[DD-RSH-CAM with spin-orbit coupling] Sr(NO3)2 (Pa-3): offset of the lowest direct gap above the band gap calculated with DD-RSH-CAM = 0.00 eV
[DD-RSH-CAM with spin-orbit coupling] zinc-blende cadmium selenide (F-43m, No. 216): offset of the lowest direct gap above the band gap calculated with DD-RSH-CAM = 0.00 eV
[DD-RSH-CAM with spin-orbit coupling] rhombohedral Sr3(AsO4)2 (strontium arsenate) (R-3m, No. 166): offset of the lowest direct gap above the band gap calculated with DD-RSH-CAM = 0.06 eV
[DD-RSH-CAM with spin-orbit coupling] orthorhombic Cs2AgVS4 (Fddd, No. 70): offset of the lowest direct gap above the band gap calculated with DD-RSH-CAM = 0.32 eV
[DD-RSH-CAM with spin-orbit coupling] magnesium metagermanate ilmenite: offset of the lowest direct gap above the band gap calculated with DD-RSH-CAM = 0.10 eV
[DD-RSH-CAM with spin-orbit coupling] CaGa2S4 (Imma): offset of the lowest direct gap above the band gap calculated with DD-RSH-CAM = 0.00 eV
[DD-RSH-CAM] brookite TiO2 (Pbca): offset of the lowest direct gap above the band gap calculated with DD-RSH-CAM = 0.00 eV
[DD-RSH-CAM with spin-orbit coupling] cubic CaZn3O4 (Pm-3m, No. 221): offset of the lowest direct gap above the band gap calculated with DD-RSH-CAM = 0.52 eV
[DD-RSH-CAM] gamma-lithium beryllium silicate: offset of the lowest direct gap above the band gap calculated with DD-RSH-CAM = 0.00 eV
[DD-RSH-CAM with spin-orbit coupling] hexagonal cadmium telluride: offset of the lowest direct gap above the band gap calculated with DD-RSH-CAM = 0.00 eV
[DD-RSH-CAM with spin-orbit coupling] triclinic RbScHBP2O9 (P-1, No. 2): offset of the lowest direct gap above the band gap calculated with DD-RSH-CAM = 0.04 eV
[DD-RSH-CAM with spin-orbit coupling] Be2GeSiP4 (I-4): offset of the lowest direct gap above the band gap calculated with DD-RSH-CAM = 0.29 eV
[DD-RSH-CAM with spin-orbit coupling] tetragonal Ag3CuS2 (I41/a, No. 88): offset of the lowest direct gap above the band gap calculated with DD-RSH-CAM = 0.00 eV
[DD-RSH-CAM with spin-orbit coupling] Y2HfO5 (Cmcm): offset of the lowest direct gap above the band gap calculated with DD-RSH-CAM = 0.12 eV